First-principles data

Carbon replacing silicon next to a copper interstitial (C(Si)–Cu(i)) in alpha-quartz SiO2 in #154 (charge +1, C2 symmetry, local vibrational mode: the 3rd highest of 4, in a phonon gap) was studied in r2SCAN meta-GGA (remark: its lab check passed, but had no case like this; the structure may be metastable in r2SCAN), where its harmonic isotopic shift Δν relative to ¹²C on ¹³C labeling of the defect's C atom equals -9.2 cm⁻¹.
Within r2SCAN meta-GGA, substitutional nitrogen next to a hydrogen interstitial (N(Si)–H(i)) in diamond cubic Si in #227 (charge 0, C3v symmetry, local vibrational mode: the highest of 3, mainly a stretch of Si-H) is found to have a Δω_harm (H→D at the defect) of -638.3 cm⁻¹, a ratio of harmonic wavenumbers before and after replacing the H atom in the defect with deuterium of 1.393 and an isotopic shift Δν in the harmonic approximation (³⁰Si relative to ²⁸Si at a site 1.47 Å from the H of the defect) of -2.2 cm⁻¹.
Within r2SCAN meta-GGA, magnesium replacing gallium next to scandium replacing gallium (Mg(Ga)–Sc(Ga)) in wurtzite GaN (charge -1, Cs symmetry, local vibrational mode: the 3rd highest of 3, in a phonon gap) (remark: its lab check passed, but had no case like this) is found to have a change in harmonic vibrational wavenumber when magnesium-26 replaces magnesium-24 in the defect center of -5.0 cm⁻¹.
Al on Si's site next to C on Si's site in β-Si3N4 in P63/m (charge 0, C1 symmetry, local vibrational mode: the highest of 3) was studied in r2SCAN meta-GGA, where its harmonic isotopic shift Δν relative to ¹²C on ¹³C labeling of the defect's C atom equals -32.6 cm⁻¹ and its change in harmonic vibrational frequency upon ¹⁵N labeling of one ¹⁴N located 1.36 Å from the C of the defect equals -9.3 cm⁻¹.
Within r2SCAN meta-GGA, C on O's site next to Mg on Zr's site in monoclinic ZrO2 in P21/c (charge +4, at a 3-fold site of O, C1 symmetry, local vibrational mode: the 2nd highest of 3) (remark: its lab check passed, but had no case like this) is found to have a harmonic isotopic shift Δν relative to ¹²C on ¹³C labeling of the defect's C atom of -39.3 cm⁻¹.
Interstitial H next to interstitial O in zinc-blende SiGe in F-43m (an ordered alloy, charge +1, C1 symmetry, local vibrational mode: the 5th highest of 5 found about its light atoms, in a phonon gap) was studied in r2SCAN meta-GGA (remark: its lab check passed, but had no case like this; further local modes may be missing), where its Δω_harm (H→D at the defect) equals -2.8 cm⁻¹, its ratio of harmonic wavenumbers before and after replacing the H atom in the defect with deuterium equals 1.011 and its harmonic ¹⁶O → ¹⁸O isotope shift for the defect O atom equals -5.2 cm⁻¹.
Within r2SCAN meta-GGA, a nitrogen interstitial (N(i)) in 4H-SiC in #186 (4H polytype, charge +1, C1 but nearly Cs symmetry, local vibrational mode: the highest of 3, mainly a stretch of C-N) is found to have an isotopic shift in harmonic frequency on replacing the defect's ¹⁴N with ¹⁵N of -22.9 cm⁻¹ and a change in harmonic vibrational frequency when carbon-13 replaces one carbon-12 atom 1.32 Å from the defect's nitrogen of -27.6 cm⁻¹.
Within r2SCAN meta-GGA, Si on Ga's site next to Si on Ga's site in InGaZnO4 in P2/m (Ga and Zn ordered in rows, charge +2, Ci but nearly C2h symmetry, local vibrational mode: the highest of 8) (remark: its lab check passed, but had no case like this) is found to have an isotopic shift of the harmonic frequency on replacing both ²⁸Si atoms of the defect with ³⁰Si of -12.0 cm⁻¹.
Carbon replacing oxygen next to calcium replacing gallium (C(O)–Ca(Ga)) in β-Ga2O3 in #12 (charge 0, at a 6-fold site of Ga and a 3-fold site of O, C1 symmetry, local vibrational mode: the only one, mainly a stretch of O-C) was studied in r2SCAN meta-GGA (remark: its lab check passed, but had no case like this), where its harmonic isotopic shift Δν relative to ¹²C on ¹³C labeling of the defect's C atom equals -24.2 cm⁻¹ and its ¹⁶O → ¹⁸O isotope shift of the harmonic frequency for an O atom 1.43 Å from the defect C atom equals -18.6 cm⁻¹.
Within r2SCAN meta-GGA, a boron interstitial (B(i)) in m-HfO2 (charge +3, C1 symmetry, local vibrational mode: the highest of 3) (remark: its lab check passed, but had no case like this; the structure may be metastable in r2SCAN) is found to have a Δω_harm (¹¹B→¹⁰B at defect B) of 42.4 cm⁻¹ and a ¹⁶O → ¹⁸O isotope shift of the harmonic frequency for an O atom 1.43 Å from the defect B atom of -8.7 cm⁻¹.
A nitrogen-on-oxygen antisite next to an oxygen vacancy (N(O)–V(O)) in Si2N2O in #36 (charge -1, Cs symmetry, local vibrational mode: the 2nd highest of 2, in a phonon gap) was studied in r2SCAN meta-GGA (remark: its lab check passed, but had no case like this; the structure may be metastable in r2SCAN; may lie within the host's longitudinal optical band), where its isotopic shift in harmonic frequency on replacing the defect's ¹⁴N with ¹⁵N equals -4.0 cm⁻¹.
Beryllium replacing gallium next to a hydrogen interstitial (Be(Ga)–H(i)) in zinc-blende GaAs (charge 0, C3v symmetry, local vibrational mode: the highest of 4, mainly a stretch of As-H) was studied in r2SCAN meta-GGA (remark: rough, as the stretch pulls hard on its neighbours), where its Δω_harm (H→D at the defect) equals -606.8 cm⁻¹ and its ratio of harmonic wavenumbers before and after replacing the H atom in the defect with deuterium equals 1.406.
Carbon replacing aluminum next to carbon replacing oxygen (C(Al)–C(O)) in α-Al2O3 (charge +3, C1 symmetry, local vibrational mode: the 4th highest of 4) was studied in r2SCAN meta-GGA (remark: its lab check passed, but had no case like this; the structure may be metastable in r2SCAN; may lie within the host's longitudinal optical band), where its harmonic isotopic shift Δν of the doubly labelled ¹³C₂ defect relative to the ¹²C₂ defect equals -22.8 cm⁻¹ and its ¹⁶O → ¹⁸O isotope shift of the harmonic frequency for an O atom 1.48 Å from the defect C atom equals -7.3 cm⁻¹.
A nitrogen interstitial (N(i)) in ordered Hf0.5Zr0.5O2 in #7 (polar orthorhombic phase, Hf and Zr in alternate (001) planes, charge -1, at a 3-fold site of O, C1 symmetry, local vibrational mode: the only one, mainly a stretch of O-N) was studied in r2SCAN meta-GGA (remark: its lab check passed, but had no case like this), where its isotopic shift in harmonic frequency on replacing the defect's ¹⁴N with ¹⁵N equals -15.1 cm⁻¹ and its ¹⁶O → ¹⁸O isotope shift of the harmonic frequency for an O atom 1.47 Å from the defect N atom equals -24.2 cm⁻¹.
As on C's site next to interstitial C in C in Fd-3m (charge 0, Cs symmetry, local vibrational mode: the 2nd highest of 4 found about its light atoms, mostly of atoms other than the defect's C) was studied in r2SCAN meta-GGA (remark: the defect's name may not fit its relaxed structure; the defect has a further local mode, which wasn't calculated), where its harmonic isotopic shift Δν relative to ¹²C on ¹³C labeling of the defect's C atom equals -5.2 cm⁻¹ and its ¹²C→¹³C isotope shift of the harmonic frequency for one C atom 1.33 Å from the defect's C equals -33.3 cm⁻¹.
Carbon replacing oxygen next to tungsten replacing indium (C(O)–W(In)) in c-In2O3 (charge +3, C1 symmetry, local vibrational mode: the 2nd highest of 2 found about its light atoms) was studied in r2SCAN meta-GGA (remark: its lab check passed, but had no case like this), where its harmonic isotopic shift Δν relative to ¹²C on ¹³C labeling of the defect's C atom equals -12.8 cm⁻¹ and its ¹⁶O → ¹⁸O isotope shift of the harmonic frequency for an O atom 1.52 Å from the defect C atom equals -18.0 cm⁻¹.
Within r2SCAN meta-GGA, interstitial H in rutile TiO2 in P42/mnm (charge +1, Cs symmetry, local vibrational mode: the 2nd highest of 2, a bend or wag of H across its bond to O) (remark: the perfect host has unstable modes in r2SCAN) is found to have a ¹⁶O → ¹⁸O isotope shift of the harmonic frequency for an O atom 0.98 Å from the defect H atom of -1.7 cm⁻¹.
An arsenic vacancy next to a hydrogen interstitial (V(As)–H(i)) in CuAu-I ordered In0.5Ga0.5As (In and Ga in alternate (001) planes (the real alloy is mostly random), charge 0, Cs symmetry, local vibrational mode: the 2nd highest of 3, a bend or wag of H across its bond to Ga) was studied in r2SCAN meta-GGA (remark: the structure may be metastable in r2SCAN; less sure, as it changed much in a smaller cell), where its Δω_harm (H→D at the defect) equals -143.9 cm⁻¹ and its ratio of harmonic wavenumbers before and after replacing the H atom in the defect with deuterium equals 1.390.